DFT results

Compound & Symmetry & System & Method & Remark & Result \\
\hline
K$_{4}$Na$_{2}$PSb & P-6m2, #187 & - & HISS & - & bulk modulus K 17 GPa \\
WRh$_{3}$ & Pm-3m, #221 & - & AM05 & - & E$_{form}$ -0.2 eV/atom \\
In$_{5}$GaAl$_{2}$O$_{12}$ & P1, #1 & - & HSE06 & - & calculated band gap E$_{g}$ 3.5 eV \\
SnPb$_{3}$O$_{4}$ & I4mm, #107 & - & r²SCAN & without LO-TO splitting & highest optical phonon frequency at Γ 503 1/cm \\
CsNdO$_{2}$ & R-3m, #166 & external pressure of 8 GPa & HSE06 & - & calculated band gap E$_{g}$ 3.0 eV \\
CoZnSi & P2$_{1}$/m, #11 & - & r²SCAN & - & electrical resistivity at 300 K 19 μΩ·cm \\
TeSe$_{3}$O$_{12}$ & P2, #3 & [001], [010] shear strain component = +1.5% & PBEsol & without LO-TO splitting & highest optical phonon frequency at Γ 733 1/cm \\
AgCaScF$_{6}$ & P3, #143 & - & PET-MAD-S 1.6 (machine-learned potential) & - & Voigt–Reuss–Hill shear modulus 41.66 GPa; Young's modulus (Voigt–Reuss–Hill average) 110.5 GPa; elastic stiffness coefficient c$_{11}$ 149.8 GPa; elastic stiffness coefficient c$_{12}$ 75.79 GPa; elastic stiffness coefficient c$_{13}$ 85.85 GPa; elastic stiffness coefficient c$_{33}$ 162.9 GPa \\
ScNbCo4 & F-43m & +2% biaxial strain in the (110) plane, other dimensions held & r²SCAN & - & lowest ω$_{opt}$(Γ) (< 0 if imaginary) 78.81 1/cm \\
In2SnBr2I2 & C2/m & - & SevenNet-l3i5 (machine-learned potential) & - & volume 41 Å³ per atom \\
LaRhH$_{6}$ & R-3m, #166 & - & PET-OMAD-S (machine-learned potential) & doubtful: it relaxed to a cell whose proportions differ from the given one's by over 8% & volume 9 Å³ per atom \\
LuNbS₄ & #15 & - & PBEsol & - & E$_{form}$ -1.3 eV/atom \\
Cs$_{2}$Pb$_{2}$I$_{2}$Cl$_{3}$Br & Amm2, #38 & - & WC & - & calculated smallest valence-to-conduction band gap at the same k-point 1.674 eV \\
Ca$_{3}$PBr$_{3}$ & Pm-3m, #221 & - & PBEsol & - & volume 28 Å³ per atom \\
HfPd & P4/nmm & - & HISS & doubtful & mean Fermi speed 3.333 10⁵ m/s \\
La$_{2}$Cr$_{2}$O$_{3}$S$_{2}$ & I4/mmm, #139 & - & PET-OMat-S (machine-learned potential) & not the ground state; without LO-TO splitting & highest optical phonon frequency at Γ 512 1/cm \\
LaPtAs & I4$_{1}$md, #109 & biaxially strained by +1.5% in the (110) plane & OFR2 & - & calculated band gap E$_{g}$ 0.0 eV \\
HfMoS$_{2}$Te$_{2}$ & P3m1, #156 & - & rVV10 & - & E$_{form}$ -0.7 eV/atom \\
CdHg$_{2}$Zn$_{3}$Se$_{6}$ & P3m1, #156 & - & PBEsol & - & E$_{form}$ -0.5 eV/atom \\
Al1 As3 Ga2 In1 Sb1 & Amm2 & under biaxial strain of +1.5% in the (001) plane & PET-MAD-S 1.6 (machine-learned potential) & - & volume 26 Å³ per atom \\
Ca$_{4}$Ni$_{3}$PtGa$_{2}$ & Cm, #8 & - & PBEsol & - & volume 19 Å³ per atom \\
KCa4Sb3 & P4/mmm & - & MS0 & - & volume 41 Å³ per atom \\
Be$_{3}$PbS$_{3}$Se & P3m1, #156 & - & r2SCAN+SOC & - & volume 19 Å³ per atom \\
K$_{2}$GaBC$_{2}$ & C2/m, #12 & - & PBEsol & - & average DOS within approximately ±0.4 eV of the Fermi level 0.180 states/eV per atom; highest Gamma-point phonon wavenumber of the calculated cell 958.0 1/cm; E$_{mix}$ (ref. KBC and KGaC, both P63/mmc) 104.6 meV atom⁻¹ \\